Ta6CN2 [P312], neutral N vacancy (site 1 of 2), 27-atom cell / vdW-DF / DOS near EF (about ±0.4 eV) 0.448 states/eV per atom
c-boron phosphide(110), 12.8 Å thick / r2SCAN+D3(BJ) / E_vac − E_VBM 5.71 eV
PdNiSi₂(010) [No. 59], 8.2 Å thick / DFT (PBEsol) / work function Φ 4.90 eV
CsRbSnCl₆ [No. 216] / DFT (PBEsol) / cell volume per atom 29.7 Å³/atom